ordered KGaS1.5Se0.5 (R3m) by r2SCAN+D3(BJ) → atomic volume 29.5 Å^3/atom